Calculated properties

With rev-vdW-DF2, we obtain for F incorporated interstitially just under the mixed Co–Si termination of CoSi(100) (1.3 F atoms/nm², most stable site 2.15 to 4.3 Å deep) a maximum host-atom displacement Δr_max of 0.90 Å and a host-lattice strain energy of 2.24 eV.

Calculations on atomic O on the Ru/Si-terminated CsCl-type RuSi(110) surface (the most weakly bound atom of an adsorbed layer of 9.6 O atoms/nm² (7 per cell), with the others left on the surface, most stable site) with rev-vdW-DF2 (remark: the layer reconstructs the surface, and other reconstructions may be lower; metastable, as a structure with another adatom moved lies lower) yield a Δr_max of the host atoms (due to all O in the cell) of 1.36 Å and a host-lattice strain energy per cell due to all O atoms of 6.06 eV.

Calculations on the fluorine atom adsorbed on the (10-10) surface of ruthenium (the most weakly bound atom of an adsorbed layer of 10.1 F atoms/nm² (7 per cell), with the others left on the surface, most stable site) with rev-vdW-DF2 yield a Δr_max of the host atoms (due to all F in the cell) of 0.17 Å and a host-lattice strain energy per cell due to all F atoms of 0.52 eV.

Calculations on F incorporated interstitially just under the mixed Al–Ir termination of IrAl(110) (the most weakly bound atom of an adsorbed layer of 5.9 F atoms/nm² (3 per cell), with the others left on the surface, most stable site up to 2.15 Å deep) with rev-vdW-DF2 (remark: a whole plane shifted sideways, so it may depend on the slab's size) yield a Δr_max of the host atoms (due to all F in the cell) of 0.60 Å and a host-lattice strain energy per cell due to all F atoms of 2.39 eV.